Relaxed structures from a DFT study of interstitial B at the coincidence interface of tetragonal MoSi2(110) with Ti(0001)

They can include metastable forms and reference structures, such as a clean host or a free molecule. Learned potentials proposed many of the starting structures, and made any amorphous part.

A slab (BMo24Si48Ti36, net moment 11.8 μB), relaxed in r2SCAN with the first 21 atoms held:
109
Lattice="9.0347 0 0 4.4959 7.8367 0 0 0 33.43" pbc="T T F"
Ti 10.516 4.363 13.016
Ti 2.945 1.771 13.257
Ti 9.066 1.794 13.306
Ti 4.446 4.381 13.315
Ti 7.566 4.384 13.306
Ti 8.995 6.923 13.257
Ti 12.007 6.926 13.315
Ti 5.987 1.74 13.469
Ti 5.987 6.973 13.479
Si 1.507 1.672 15.484
Si 3.769 3 15.485
Si 8.193 3.018 15.507
Si 3.794 5.703 15.51
Si 8.194 5.725 15.484
Si 10.472 7.026 15.485
Mo 10.506 4.357 15.568
Mo 3.746 0.442 15.699
Mo 8.253 0.444 15.681
Mo 5.991 4.351 15.681
Si 5.982 1.737 15.907
Si 6.004 6.983 15.912
Ti 1.467 2.319 6.308
Ti 3.237 5.399 6.31
Ti 4.484 2.634 6.385
Ti 9.022 0.011 6.497
Ti 5.996 0.059 6.539
Ti 7.468 2.613 6.534
Ti 6.162 5.251 6.492
Ti 7.562 7.69 6.485
Ti 9.321 5.058 6.626
B 2.766 3.62 7.352
Ti 3.031 1.721 8.611
Ti 4.528 4.343 8.628
Ti 5.978 1.773 8.729
Ti 8.964 1.789 8.668
Ti 7.516 4.397 8.688
Ti 8.976 6.942 8.683
Ti 5.915 7.014 8.693
Ti 11.955 6.994 8.667
Ti 10.523 4.361 8.929
Ti 1.49 2.504 10.987
Ti 3.1 5.309 11.004
Ti 8.928 5.281 11.02
Ti 0.008 0.006 11.088
Ti 6.016 0.021 11.078
Ti 4.491 2.641 11.057
Ti 7.503 2.633 11.095
Ti 6.011 5.272 11.082
Ti 7.46 7.822 11.056
Si 9.393 3.713 17.79
Si 11.622 5.004 17.791
Si 4.844 1.078 17.946
Si 9.386 1.099 17.863
Mo 2.608 2.402 17.864
Mo 7.149 2.413 17.922
Si 4.858 3.709 17.862
Si 7.123 5.007 17.863
Mo 4.834 6.305 17.922
Mo 9.376 6.316 17.864
Si 7.14 7.641 17.948
Si 11.629 7.617 17.862
Si 1.489 1.76 20.129
Si 3.72 3.052 20.129
Mo 10.508 4.359 20.135
Si 8.262 5.665 20.129
Si 10.493 6.957 20.129
Mo 3.743 0.44 20.165
Mo 8.261 0.44 20.151
Si 6.014 1.755 20.161
Si 8.255 3.054 20.151
Mo 5.991 4.359 20.151
Si 3.727 5.663 20.152
Si 5.968 6.962 20.161
Si 4.865 1.09 22.416
Si 9.38 1.09 22.405
Mo 2.609 2.399 22.405
Mo 7.128 2.401 22.41
Si 4.87 3.71 22.405
Si 9.393 3.712 22.401
Si 7.112 5.006 22.405
Si 11.624 5.005 22.401
Mo 4.854 6.316 22.41
Mo 9.373 6.318 22.405
Si 7.117 7.627 22.416
Si 11.636 7.627 22.405
Mo 3.743 0.44 24.655
Mo 8.261 0.44 24.653
Si 1.497 1.756 24.689
Si 6.016 1.756 24.692
Si 3.719 3.043 24.689
Si 8.238 3.043 24.691
Mo 5.991 4.358 24.653
Mo 10.508 4.358 24.653
Si 3.744 5.673 24.691
Si 8.263 5.673 24.689
Si 5.966 6.96 24.692
Si 10.485 6.96 24.689
Mo 2.608 2.399 26.845
Mo 7.127 2.399 26.847
Mo 4.856 6.317 26.847
Mo 9.374 6.317 26.845
Si 4.843 1.077 26.925
Si 9.36 1.077 26.923
Si 4.891 3.721 26.923
Si 9.409 3.721 26.924
Si 7.091 4.995 26.923
Si 11.608 4.995 26.924
Si 7.139 7.639 26.925
Si 11.657 7.64 26.923

A slab (BMo24Si48Ti36, net moment 10 μB), relaxed in r2SCAN with the first 21 atoms held:
109
Lattice="9.0347 0 0 4.4959 7.8367 0 0 0 33.43" pbc="T T F"
Ti 10.516 4.363 13.016
Ti 2.945 1.771 13.257
Ti 9.066 1.794 13.306
Ti 4.446 4.381 13.315
Ti 7.566 4.384 13.306
Ti 8.995 6.923 13.257
Ti 12.007 6.926 13.315
Ti 5.987 1.74 13.469
Ti 5.987 6.973 13.479
Si 1.507 1.672 15.484
Si 3.769 3 15.485
Si 8.193 3.018 15.507
Si 3.794 5.703 15.51
Si 8.194 5.725 15.484
Si 10.472 7.026 15.485
Mo 10.506 4.357 15.568
Mo 3.746 0.442 15.699
Mo 8.253 0.444 15.681
Mo 5.991 4.351 15.681
Si 5.982 1.737 15.907
Si 6.004 6.983 15.912
Ti 3.004 0.007 6.515
Ti 4.508 2.619 6.548
Ti 7.516 2.62 6.512
Ti 12.035 5.238 6.506
Ti 6.018 0.011 6.55
Ti 9.031 0.008 6.552
Ti 10.527 2.609 6.561
Ti 6.004 5.234 6.554
Ti 9.005 5.238 6.558
Ti 3.018 1.714 8.692
Ti 8.971 1.75 8.698
Ti 6.029 1.761 8.713
Ti 7.487 4.316 8.697
Ti 4.483 4.362 8.69
Ti 10.547 4.378 8.663
Ti 6.01 6.983 8.716
Ti 8.985 7.005 8.691
Ti 12.016 6.96 8.69
Ti 1.487 2.593 10.976
Ti 8.985 5.246 10.976
Ti 3.029 5.258 11.004
Ti 6.027 0.049 11.084
Ti 4.542 2.613 11.084
Ti 7.481 2.604 11.107
Ti 6.004 5.292 11.095
Ti 4.539 7.821 11.096
Ti 7.442 7.814 11.079
Si 9.393 3.713 17.792
Si 11.621 5.003 17.793
Si 4.843 1.078 17.947
Si 9.387 1.099 17.865
Mo 2.607 2.401 17.861
Mo 7.149 2.413 17.919
Si 4.857 3.709 17.864
Si 7.122 5.007 17.864
Mo 4.832 6.304 17.92
Mo 9.375 6.315 17.859
Si 7.138 7.64 17.949
Si 11.629 7.617 17.864
Mo 8.26 0.439 20.148
Si 1.489 1.76 20.133
Si 3.718 3.051 20.133
Si 8.255 3.053 20.149
Mo 5.989 4.357 20.146
Mo 10.507 4.359 20.129
Si 8.259 5.664 20.128
Si 10.492 6.956 20.128
Mo 3.741 0.439 20.162
Si 6.012 1.754 20.16
Si 3.726 5.662 20.155
Si 5.966 6.96 20.165
Si 4.859 1.092 22.413
Si 9.384 1.087 22.411
Mo 2.61 2.402 22.403
Mo 7.128 2.397 22.401
Si 4.867 3.709 22.412
Si 9.395 3.713 22.401
Si 7.105 5.003 22.405
Si 11.623 5.004 22.408
Mo 4.848 6.311 22.408
Mo 9.369 6.318 22.396
Si 7.109 7.627 22.421
Si 11.638 7.623 22.402
Mo 3.732 0.446 24.646
Mo 8.266 0.431 24.644
Si 6.015 1.746 24.672
Si 1.498 1.764 24.701
Si 8.256 3.041 24.661
Si 3.724 3.052 24.722
Mo 5.997 4.35 24.652
Mo 10.497 4.364 24.652
Si 3.734 5.661 24.724
Si 8.24 5.673 24.659
Si 5.96 6.949 24.704
Si 10.481 6.968 24.669
Mo 7.215 2.353 26.803
Mo 9.279 6.36 26.801
Si 4.873 1.047 26.919
Si 9.422 1.026 26.907
Mo 2.675 2.454 26.899
Si 9.354 3.744 26.92
Si 7.141 4.971 26.919
Mo 4.783 6.259 26.9
Si 7.073 7.687 26.909
Si 11.622 7.667 26.918
Si 5.127 3.546 27.014
Si 11.368 5.169 27.013
B 3.728 4.354 27.952

A slab (BMo24Si48Ti36, net moment 10 μB), relaxed in r2SCAN with the first 21 atoms held:
109
Lattice="9.0347 0 0 4.4959 7.8367 0 0 0 33.43" pbc="T T F"
Ti 10.516 4.363 13.016
Ti 2.945 1.771 13.257
Ti 9.066 1.794 13.306
Ti 4.446 4.381 13.315
Ti 7.566 4.384 13.306
Ti 8.995 6.923 13.257
Ti 12.007 6.926 13.315
Ti 5.987 1.74 13.469
Ti 5.987 6.973 13.479
Si 1.507 1.672 15.484
Si 3.769 3 15.485
Si 8.193 3.018 15.507
Si 3.794 5.703 15.51
Si 8.194 5.725 15.484
Si 10.472 7.026 15.485
Mo 10.506 4.357 15.568
Mo 3.746 0.442 15.699
Mo 8.253 0.444 15.681
Mo 5.991 4.351 15.681
Si 5.982 1.737 15.907
Si 6.004 6.983 15.912
Ti 3.002 0.013 6.515
Ti 7.513 2.626 6.512
Ti 12.032 5.243 6.506
Ti 6.016 0.017 6.553
Ti 9.028 0.013 6.554
Ti 4.505 2.625 6.55
Ti 10.525 2.615 6.565
Ti 6.002 5.239 6.557
Ti 9.002 5.242 6.561
Ti 3.017 1.717 8.694
Ti 6.029 1.767 8.714
Ti 8.966 1.755 8.699
Ti 7.485 4.319 8.7
Ti 4.479 4.369 8.691
Ti 10.547 4.384 8.666
Ti 6.01 6.989 8.718
Ti 8.982 7.01 8.693
Ti 12.014 6.963 8.692
Ti 10.52 2.595 10.976
Ti 8.984 5.249 10.977
Ti 3.029 5.26 11.005
Ti 6.026 0.051 11.084
Ti 4.541 2.616 11.085
Ti 7.48 2.605 11.108
Ti 6.002 5.294 11.096
Ti 4.538 7.823 11.097
Ti 7.441 7.815 11.08
Si 9.394 3.713 17.791
Si 11.622 5.003 17.792
Si 4.845 1.079 17.947
Si 9.387 1.1 17.863
Mo 2.608 2.403 17.862
Mo 7.149 2.414 17.922
Si 4.858 3.71 17.864
Si 7.123 5.008 17.865
Mo 4.833 6.304 17.922
Mo 9.375 6.316 17.863
Si 7.14 7.64 17.948
Si 11.629 7.617 17.862
Mo 8.261 0.44 20.148
Si 1.489 1.76 20.125
Si 3.723 3.054 20.13
Mo 10.508 4.359 20.133
Si 8.259 5.663 20.131
Si 10.493 6.957 20.125
Mo 3.744 0.441 20.164
Si 6.014 1.757 20.164
Si 8.254 3.054 20.154
Mo 5.991 4.359 20.151
Si 3.728 5.664 20.155
Si 5.968 6.961 20.164
Si 4.871 1.092 22.414
Si 9.379 1.089 22.4
Mo 2.61 2.4 22.396
Mo 7.126 2.405 22.41
Si 4.881 3.717 22.425
Si 9.388 3.709 22.4
Si 7.101 5.001 22.425
Si 11.628 5.008 22.4
Mo 4.856 6.312 22.41
Mo 9.372 6.317 22.396
Si 7.111 7.625 22.414
Si 11.638 7.628 22.4
Mo 3.743 0.44 24.634
Mo 8.261 0.441 24.628
Mo 10.508 4.359 24.632
Si 1.473 1.742 24.651
Si 6.013 1.762 24.724
Si 3.704 3.035 24.654
Si 8.235 3.049 24.723
Mo 5.991 4.359 24.712
Si 3.747 5.669 24.723
Si 8.278 5.683 24.655
Si 5.969 6.956 24.724
Si 10.51 6.975 24.651
Mo 2.535 2.357 26.8
Mo 9.447 6.36 26.8
Si 4.821 1.053 26.935
Si 9.316 1.052 26.919
Mo 7.111 2.427 26.901
Si 9.442 3.729 26.934
Si 11.576 4.988 26.933
Mo 4.872 6.291 26.901
Si 7.162 7.665 26.935
Si 11.701 7.666 26.919
Si 4.607 3.557 26.978
Si 7.376 5.16 26.979
B 5.991 4.359 27.922

A slab (BMo24Si48Ti36, net moment 11 μB), relaxed in r2SCAN with the first 21 atoms held:
109
Lattice="9.0347 0 0 4.4959 7.8367 0 0 0 33.43" pbc="T T F"
Ti 10.516 4.363 13.016
Ti 2.945 1.771 13.257
Ti 9.066 1.794 13.306
Ti 4.446 4.381 13.315
Ti 7.566 4.384 13.306
Ti 8.995 6.923 13.257
Ti 12.007 6.926 13.315
Ti 5.987 1.74 13.469
Ti 5.987 6.973 13.479
Si 1.507 1.672 15.484
Si 3.769 3 15.485
Si 8.193 3.018 15.507
Si 3.794 5.703 15.51
Si 8.194 5.725 15.484
Si 10.472 7.026 15.485
Mo 10.506 4.357 15.568
Mo 3.746 0.442 15.699
Mo 8.253 0.444 15.681
Mo 5.991 4.351 15.681
Si 5.982 1.737 15.907
Si 6.004 6.983 15.912
Ti 8.742 0.176 6.326
Ti 5.999 4.915 6.326
Ti 12.014 5.235 6.374
Ti 5.809 0.009 6.487
Ti 4.392 2.455 6.482
Ti 7.483 2.612 6.491
Ti 10.508 2.646 6.549
Ti 9.019 5.217 6.551
Ti 7.18 7.669 6.6
B 4.686 6.224 7.344
Ti 4.457 4.326 8.614
Ti 11.961 6.966 8.616
Ti 3.014 1.673 8.687
Ti 6.057 1.784 8.683
Ti 9.02 1.751 8.676
Ti 7.502 4.371 8.678
Ti 10.548 4.384 8.684
Ti 8.939 7.035 8.689
Ti 5.976 6.972 8.911
Ti 1.492 2.569 10.975
Ti 3.064 5.281 10.984
Ti 8.964 5.267 10.976
Ti 6.01 0.034 11.067
Ti 9.019 0.018 11.088
Ti 4.517 2.614 11.066
Ti 7.499 2.619 11.101
Ti 6 5.234 11.088
Ti 7.456 7.826 11.108
Si 9.394 3.713 17.791
Si 11.622 5.003 17.791
Si 4.844 1.078 17.946
Si 9.387 1.1 17.863
Mo 2.608 2.402 17.864
Mo 7.149 2.413 17.922
Si 4.858 3.709 17.862
Si 7.123 5.008 17.863
Mo 4.834 6.305 17.922
Mo 9.376 6.316 17.864
Si 7.14 7.64 17.948
Si 11.629 7.617 17.862
Si 1.49 1.76 20.129
Si 3.72 3.052 20.129
Mo 10.508 4.359 20.135
Si 8.262 5.665 20.129
Si 10.493 6.957 20.129
Mo 3.743 0.44 20.165
Mo 8.261 0.44 20.151
Si 6.014 1.755 20.161
Si 8.255 3.054 20.151
Mo 5.991 4.359 20.151
Si 3.727 5.663 20.152
Si 5.968 6.962 20.161
Si 4.865 1.09 22.416
Si 9.381 1.09 22.405
Mo 2.609 2.399 22.405
Mo 7.129 2.401 22.41
Si 4.87 3.71 22.405
Si 9.393 3.712 22.402
Si 7.112 5.007 22.405
Si 11.624 5.005 22.402
Mo 4.854 6.316 22.41
Mo 9.374 6.318 22.405
Si 7.117 7.627 22.416
Si 11.636 7.627 22.405
Mo 3.743 0.44 24.655
Mo 8.261 0.44 24.653
Si 1.497 1.756 24.689
Si 6.016 1.756 24.692
Si 3.719 3.043 24.689
Si 8.238 3.044 24.69
Mo 5.991 4.358 24.653
Mo 10.508 4.358 24.652
Si 3.744 5.673 24.69
Si 8.263 5.674 24.689
Si 5.966 6.96 24.692
Si 10.485 6.961 24.689
Mo 2.608 2.399 26.845
Mo 7.127 2.4 26.847
Mo 4.856 6.317 26.847
Mo 9.374 6.317 26.845
Si 4.843 1.077 26.925
Si 9.36 1.077 26.923
Si 4.891 3.721 26.923
Si 9.409 3.722 26.924
Si 7.091 4.995 26.923
Si 11.608 4.995 26.923
Si 7.139 7.64 26.925
Si 11.657 7.64 26.923

A slab (BMo24Si48Ti36, net moment 11.6 μB), relaxed in r2SCAN with the first 21 atoms held:
109
Lattice="9.0347 0 0 4.4959 7.8367 0 0 0 33.43" pbc="T T F"
Ti 10.516 4.363 13.016
Ti 2.945 1.771 13.257
Ti 9.066 1.794 13.306
Ti 4.446 4.381 13.315
Ti 7.566 4.384 13.306
Ti 8.995 6.923 13.257
Ti 12.007 6.926 13.315
Ti 5.987 1.74 13.469
Ti 5.987 6.973 13.479
Si 1.507 1.672 15.484
Si 3.769 3 15.485
Si 8.193 3.018 15.507
Si 3.794 5.703 15.51
Si 8.194 5.725 15.484
Si 10.472 7.026 15.485
Mo 10.506 4.357 15.568
Mo 3.746 0.442 15.699
Mo 8.253 0.444 15.681
Mo 5.991 4.351 15.681
Si 5.982 1.737 15.907
Si 6.004 6.983 15.912
Ti 2.744 0.171 6.329
Ti 9.005 4.936 6.281
Ti 6.017 5.238 6.421
Ti 8.872 0.018 6.488
Ti 7.436 2.439 6.502
Ti 10.507 2.623 6.508
Ti 4.511 2.659 6.525
Ti 3.032 5.209 6.541
Ti 10.169 7.642 6.636
B 7.75 6.24 7.383
Ti 7.475 4.313 8.615
Ti 10.508 4.436 8.625
Ti 6.013 1.697 8.714
Ti 3.057 1.761 8.656
Ti 9.057 1.754 8.681
Ti 4.525 4.348 8.723
Ti 5.959 6.948 8.67
Ti 11.982 7.041 8.677
Ti 9.007 7.014 8.974
Ti 1.515 2.618 10.965
Ti 8.954 5.152 10.979
Ti 12.023 5.288 10.981
Ti 2.862 0.031 11.074
Ti 6.099 0.072 11.124
Ti 4.534 2.556 11.078
Ti 7.455 2.619 11.094
Ti 6.042 5.297 11.079
Ti 4.516 7.792 11.086
Si 9.394 3.714 17.79
Si 11.621 5.003 17.791
Si 4.844 1.079 17.946
Si 9.386 1.1 17.863
Mo 2.607 2.403 17.864
Mo 7.149 2.414 17.922
Si 4.858 3.71 17.862
Si 7.123 5.008 17.863
Mo 4.833 6.305 17.922
Mo 9.376 6.317 17.863
Si 7.139 7.641 17.948
Si 11.629 7.618 17.863
Si 1.489 1.76 20.13
Si 3.72 3.053 20.129
Mo 10.508 4.359 20.134
Si 8.262 5.666 20.13
Si 10.492 6.958 20.129
Mo 3.743 0.441 20.165
Mo 8.26 0.44 20.151
Si 6.013 1.756 20.161
Si 8.255 3.054 20.151
Mo 5.99 4.359 20.151
Si 3.726 5.664 20.152
Si 5.968 6.962 20.161
Si 4.865 1.091 22.416
Si 9.38 1.09 22.405
Mo 2.608 2.4 22.405
Mo 7.128 2.401 22.41
Si 4.87 3.711 22.405
Si 9.392 3.713 22.402
Si 7.111 5.007 22.405
Si 11.624 5.005 22.402
Mo 4.853 6.317 22.41
Mo 9.373 6.319 22.405
Si 7.116 7.627 22.416
Si 11.636 7.628 22.405
Mo 3.743 0.441 24.655
Mo 8.26 0.441 24.653
Si 1.497 1.757 24.689
Si 6.015 1.757 24.692
Si 3.719 3.044 24.689
Si 8.238 3.044 24.691
Mo 5.991 4.359 24.653
Mo 10.508 4.359 24.652
Si 3.743 5.674 24.69
Si 8.262 5.675 24.689
Si 5.966 6.961 24.692
Si 10.485 6.962 24.689
Mo 2.608 2.4 26.846
Mo 7.126 2.4 26.847
Mo 4.855 6.318 26.847
Mo 9.373 6.318 26.846
Si 4.842 1.078 26.925
Si 9.36 1.078 26.923
Si 4.891 3.722 26.923
Si 9.409 3.723 26.924
Si 7.09 4.996 26.923
Si 11.607 4.996 26.923
Si 7.139 7.641 26.925
Si 11.656 7.641 26.923

A slab (BMo24Si48Ti36, net moment 11.6 μB), relaxed in r2SCAN with the first 21 atoms held:
109
Lattice="9.0347 0 0 4.4959 7.8367 0 0 0 33.43" pbc="T T F"
Ti 10.516 4.363 13.016
Ti 2.945 1.771 13.257
Ti 9.066 1.794 13.306
Ti 4.446 4.381 13.315
Ti 7.566 4.384 13.306
Ti 8.995 6.923 13.257
Ti 12.007 6.926 13.315
Ti 5.987 1.74 13.469
Ti 5.987 6.973 13.479
Si 1.507 1.672 15.484
Si 3.769 3 15.485
Si 8.193 3.018 15.507
Si 3.794 5.703 15.51
Si 8.194 5.725 15.484
Si 10.472 7.026 15.485
Mo 10.506 4.357 15.568
Mo 3.746 0.442 15.699
Mo 8.253 0.444 15.681
Mo 5.991 4.351 15.681
Si 5.982 1.737 15.907
Si 6.004 6.983 15.912
Ti 0.247 0.159 6.332
Ti 5.723 0.159 6.302
Ti 7.502 2.628 6.409
Ti 2.982 0.029 6.508
Ti 1.596 2.771 6.484
Ti 4.399 2.777 6.476
Ti 6.025 5.236 6.535
Ti 8.952 5.209 6.547
Ti 12.006 5.648 6.635
B 7.491 0.626 7.362
Ti 9.012 1.798 8.614
Ti 3.01 1.692 8.678
Ti 5.987 1.779 8.663
Ti 7.463 4.328 8.733
Ti 4.447 4.367 8.665
Ti 10.568 4.386 8.651
Ti 5.966 6.928 8.703
Ti 9.033 6.958 8.653
Ti 12.007 7.02 8.966
Ti 10.502 2.614 10.963
Ti 3.036 5.189 11.018
Ti 9.023 5.264 10.964
Ti 0.119 0.037 11.092
Ti 5.92 0.091 11.081
Ti 7.495 2.533 11.082
Ti 4.559 2.657 11.065
Ti 5.958 5.3 11.091
Ti 7.456 7.772 11.066
Si 9.395 3.714 17.79
Si 11.621 5.003 17.791
Si 4.845 1.078 17.946
Si 9.388 1.099 17.864
Mo 2.608 2.402 17.864
Mo 7.15 2.413 17.922
Si 4.858 3.709 17.863
Si 7.124 5.007 17.863
Mo 4.833 6.304 17.922
Mo 9.376 6.316 17.864
Si 7.14 7.64 17.948
Si 11.629 7.617 17.863
Si 1.49 1.76 20.13
Si 3.72 3.052 20.129
Mo 10.509 4.359 20.134
Si 8.262 5.665 20.129
Si 10.493 6.957 20.129
Mo 3.744 0.441 20.165
Mo 8.261 0.44 20.151
Si 6.014 1.755 20.161
Si 8.256 3.054 20.151
Mo 5.991 4.359 20.151
Si 3.727 5.663 20.151
Si 5.969 6.962 20.161
Si 4.866 1.09 22.416
Si 9.381 1.09 22.405
Mo 2.609 2.399 22.405
Mo 7.129 2.401 22.41
Si 4.87 3.71 22.405
Si 9.393 3.712 22.402
Si 7.112 5.007 22.405
Si 11.624 5.005 22.402
Mo 4.854 6.316 22.41
Mo 9.374 6.318 22.405
Si 7.117 7.627 22.416
Si 11.636 7.627 22.405
Mo 3.743 0.44 24.655
Mo 8.261 0.44 24.653
Si 1.497 1.756 24.689
Si 6.016 1.757 24.692
Si 3.72 3.043 24.689
Si 8.238 3.044 24.69
Mo 5.991 4.359 24.653
Mo 10.509 4.359 24.652
Si 3.744 5.674 24.69
Si 8.263 5.674 24.689
Si 5.966 6.961 24.692
Si 10.485 6.961 24.689
Mo 2.608 2.4 26.846
Mo 7.127 2.4 26.847
Mo 4.856 6.318 26.847
Mo 9.374 6.318 26.846
Si 4.843 1.077 26.925
Si 9.36 1.077 26.923
Si 4.892 3.722 26.923
Si 9.409 3.722 26.924
Si 7.091 4.996 26.923
Si 11.608 4.995 26.923
Si 7.139 7.64 26.925
Si 11.657 7.64 26.923

A slab (BMo24Si48Ti36, net moment 11.6 μB), relaxed in r2SCAN with the first 21 atoms held:
109
Lattice="9.0347 0 0 4.4959 7.8367 0 0 0 33.43" pbc="T T F"
Ti 10.516 4.363 13.016
Ti 2.945 1.771 13.257
Ti 9.066 1.794 13.306
Ti 4.446 4.381 13.315
Ti 7.566 4.384 13.306
Ti 8.995 6.923 13.257
Ti 12.007 6.926 13.315
Ti 5.987 1.74 13.469
Ti 5.987 6.973 13.479
Si 1.507 1.672 15.484
Si 3.769 3 15.485
Si 8.193 3.018 15.507
Si 3.794 5.703 15.51
Si 8.194 5.725 15.484
Si 10.472 7.026 15.485
Mo 10.506 4.357 15.568
Mo 3.746 0.442 15.699
Mo 8.253 0.444 15.681
Mo 5.991 4.351 15.681
Si 5.982 1.737 15.907
Si 6.004 6.983 15.912
Ti 5.724 5.372 6.33
Ti 9.261 5.393 6.274
Ti 7.501 7.823 6.421
Ti 8.943 0.135 6.493
Ti 6.133 0.176 6.502
Ti 1.529 2.598 6.549
Ti 4.467 2.594 6.527
Ti 12.004 5.253 6.499
Ti 7.516 3.011 6.637
B 7.507 5.821 7.384
Ti 10.443 4.341 8.624
Ti 9.033 7.022 8.611
Ti 3.02 1.72 8.723
Ti 8.931 1.742 8.682
Ti 6.046 1.777 8.717
Ti 4.496 4.301 8.659
Ti 12.027 6.93 8.68
Ti 5.991 7.004 8.672
Ti 7.464 4.339 8.972
Ti 10.474 2.61 10.965
Ti 3.014 5.221 10.982
Ti 9.046 5.32 10.974
Ti 0.056 0.018 11.086
Ti 5.999 0.067 11.073
Ti 7.498 2.531 11.139
Ti 4.58 2.645 11.083
Ti 5.913 5.333 11.093
Ti 7.455 7.773 11.059
Si 9.394 3.713 17.79
Si 11.621 5.003 17.791
Si 4.845 1.078 17.946
Si 9.387 1.099 17.863
Mo 2.608 2.402 17.863
Mo 7.15 2.413 17.922
Si 4.858 3.709 17.863
Si 7.124 5.007 17.863
Mo 4.834 6.304 17.922
Mo 9.376 6.316 17.864
Si 7.14 7.64 17.948
Si 11.63 7.617 17.862
Si 1.49 1.76 20.129
Si 3.72 3.052 20.129
Mo 10.509 4.358 20.135
Si 8.262 5.665 20.129
Si 10.493 6.957 20.129
Mo 3.744 0.441 20.165
Mo 8.261 0.44 20.15
Si 6.014 1.755 20.161
Si 8.256 3.054 20.151
Mo 5.991 4.359 20.151
Si 3.727 5.663 20.151
Si 5.969 6.962 20.161
Si 4.865 1.09 22.416
Si 9.381 1.09 22.405
Mo 2.609 2.399 22.405
Mo 7.129 2.401 22.41
Si 4.87 3.71 22.405
Si 9.393 3.712 22.402
Si 7.112 5.007 22.405
Si 11.624 5.005 22.402
Mo 4.854 6.316 22.41
Mo 9.374 6.318 22.405
Si 7.117 7.627 22.416
Si 11.637 7.627 22.405
Mo 3.743 0.44 24.655
Mo 8.261 0.44 24.653
Si 1.497 1.756 24.689
Si 6.016 1.756 24.692
Si 3.72 3.043 24.689
Si 8.239 3.044 24.69
Mo 5.991 4.359 24.653
Mo 10.509 4.359 24.652
Si 3.744 5.673 24.69
Si 8.263 5.674 24.689
Si 5.966 6.961 24.692
Si 10.485 6.961 24.689
Mo 2.608 2.4 26.845
Mo 7.127 2.4 26.847
Mo 4.856 6.317 26.847
Mo 9.374 6.318 26.845
Si 4.843 1.077 26.925
Si 9.36 1.077 26.923
Si 4.892 3.721 26.923
Si 9.409 3.722 26.924
Si 7.091 4.995 26.923
Si 11.608 4.995 26.923
Si 7.139 7.64 26.925
Si 11.657 7.64 26.923

A slab (BMo24Si48Ti36, net moment 11.5 μB), relaxed in r2SCAN with the first 21 atoms held:
109
Lattice="9.0347 0 0 4.4959 7.8367 0 0 0 33.43" pbc="T T F"
Ti 10.516 4.363 13.016
Ti 2.945 1.771 13.257
Ti 9.066 1.794 13.306
Ti 4.446 4.381 13.315
Ti 7.566 4.384 13.306
Ti 8.995 6.923 13.257
Ti 12.007 6.926 13.315
Ti 5.987 1.74 13.469
Ti 5.987 6.973 13.479
Si 1.507 1.672 15.484
Si 3.769 3 15.485
Si 8.193 3.018 15.507
Si 3.794 5.703 15.51
Si 8.194 5.725 15.484
Si 10.472 7.026 15.485
Mo 10.506 4.357 15.568
Mo 3.746 0.442 15.699
Mo 8.253 0.444 15.681
Mo 5.991 4.351 15.681
Si 5.982 1.737 15.907
Si 6.004 6.983 15.912
Ti 4.793 2.763 6.331
Ti 10.249 2.763 6.285
Ti 12.011 5.217 6.397
Ti 7.514 2.635 6.502
Ti 6.081 5.39 6.48
Ti 8.889 5.388 6.503
Ti 10.539 7.827 6.525
Ti 2.986 0.399 6.638
Ti 13.482 7.822 6.554
B 2.989 3.203 7.342
Ti 4.499 4.388 8.622
Ti 10.485 4.379 8.574
Ti 6.001 1.687 8.702
Ti 9.039 1.708 8.664
Ti 7.455 4.281 8.679
Ti 6.042 6.96 8.717
Ti 8.956 7.016 8.681
Ti 11.992 6.955 8.719
Ti 3.015 1.752 8.954
Ti 10.443 2.641 10.978
Ti 3.021 5.194 10.975
Ti 8.989 5.264 10.961
Ti 0.067 0 11.085
Ti 5.972 0.055 11.081
Ti 7.497 2.555 11.092
Ti 4.627 2.664 11.086
Ti 5.978 5.299 11.087
Ti 7.439 7.754 11.106
Si 9.394 3.713 17.79
Si 11.621 5.003 17.791
Si 4.845 1.077 17.946
Si 9.387 1.099 17.863
Mo 2.608 2.402 17.863
Mo 7.149 2.413 17.922
Si 4.858 3.709 17.863
Si 7.123 5.007 17.863
Mo 4.833 6.304 17.922
Mo 9.376 6.315 17.865
Si 7.14 7.64 17.948
Si 11.629 7.617 17.862
Si 1.489 1.76 20.129
Si 3.72 3.052 20.129
Mo 10.508 4.358 20.134
Si 8.262 5.665 20.129
Si 10.493 6.957 20.129
Mo 3.743 0.44 20.165
Mo 8.26 0.439 20.15
Si 6.014 1.755 20.161
Si 8.255 3.053 20.151
Mo 5.99 4.359 20.151
Si 3.726 5.663 20.151
Si 5.968 6.961 20.161
Si 4.865 1.09 22.416
Si 9.38 1.089 22.405
Mo 2.608 2.399 22.405
Mo 7.128 2.401 22.409
Si 4.87 3.71 22.405
Si 9.392 3.712 22.402
Si 7.112 5.006 22.405
Si 11.624 5.004 22.401
Mo 4.854 6.316 22.41
Mo 9.373 6.318 22.405
Si 7.117 7.626 22.416
Si 11.636 7.627 22.405
Mo 3.743 0.44 24.655
Mo 8.26 0.44 24.653
Si 1.497 1.756 24.689
Si 6.016 1.756 24.692
Si 3.719 3.043 24.689
Si 8.238 3.043 24.69
Mo 5.991 4.358 24.653
Mo 10.508 4.358 24.652
Si 3.744 5.673 24.69
Si 8.263 5.674 24.689
Si 5.966 6.96 24.692
Si 10.485 6.96 24.689
Mo 2.608 2.399 26.846
Mo 7.126 2.399 26.847
Mo 4.856 6.317 26.847
Mo 9.374 6.317 26.846
Si 4.843 1.077 26.925
Si 9.36 1.077 26.923
Si 4.891 3.721 26.923
Si 9.409 3.722 26.924
Si 7.09 4.995 26.923
Si 11.608 4.995 26.923
Si 7.139 7.64 26.925
Si 11.656 7.64 26.923
